Computed values

Hf2GaN in R3m by PET-MAD-S 1.6 (machine-learned potential) -> formation energy -1.20 eV/atom
ZnMg4STeSe3 in P1 by r²SCAN -> formation energy -1.27 eV/atom
Ni5CoFe6Mn3 in Cm by PET-OMat-S (machine-learned potential) -> formation energy 0.03 eV/atom
Zn2Mg2Hg2SSe5 in Cm by LDA (remark: doubtful: it includes the strain energy of another functional's geometry) -> formation energy -0.68 eV/atom
Ba4Ta2O9 in P63/m by HSE -> formation energy -3.06 eV/atom
KTlCdSnTe4 in I222 by PET-MAD-S 1.6 (machine-learned potential) -> formation energy -0.62 eV/atom
Al8C2S7O in Cm by AM05 (remark: doubtful: it includes the strain energy of another functional's geometry) -> formation energy -0.85 eV/atom
PdBr3 in C2/m, free-standing 2D crystal, 1L nanosheet by HSE06+D3(BJ) (remark: doubtful: it includes the strain energy of another functional's geometry) -> formation energy -0.32 eV/atom
Pt2PdSn6 in P-3m1 by PET-OMat-S (machine-learned potential) -> formation energy -0.42 eV/atom
Cd3ZnCa8Si4 in Pm-3m by GGA-PBEsol -> formation energy -0.38 eV/atom
Ir2LaGeSi in I4mm by vdW-DF3-opt2 (remark: doubtful: it includes the strain energy of another functional's geometry) -> formation energy -0.90 eV/atom
strontium tellurate (SrTeO4) in P2/c by HSE -> formation energy -1.74 eV/atom
In2AlAs3 in C2 by PET-OMAD-S (machine-learned potential) -> formation energy -0.27 eV/atom
AlGa3N2PSb in Imm2 by LDA (remark: doubtful: it includes the strain energy of another functional's geometry) -> formation energy -0.34 eV/atom
InAlS3 in R3c by PET-OMat-S (machine-learned potential) -> formation energy -0.74 eV/atom
Y4Si3Ge3 in Cm by r²SCAN -> formation energy -0.77 eV/atom
TlYSSe in P63mc by r2SCAN+SOC (remark: doubtful: it includes the strain energy of another functional's geometry) -> formation energy -1.65 eV/atom
Zn3NiZr in P21/m by r²SCAN -> formation energy -0.27 eV/atom
CdBa2TeO6 in Fm-3m by MACE-MPA-0 (machine-learned potential) -> formation energy -2.08 eV/atom
Ta2Hf2Se2TeS5 in Cm by rVV10 -> formation energy -1.15 eV/atom
V5Al4 in I4/mmm by r2SCAN+D3(BJ) (remark: doubtful: it includes the strain energy of another functional's geometry) -> formation energy -0.20 eV/atom
VHfS2Se2 in Pm, free-standing 2D crystal, 1L nanosheet by r2SCAN+D3(BJ) -> formation energy -1.21 eV/atom
Sn2ZnHgSb4 in I-4 by PET-OMat-S (machine-learned potential) -> formation energy 0.00 eV/atom
SnAg2BaTeS2Se in P1 by MACE-MPA-0 (machine-learned potential) -> formation energy -0.71 eV/atom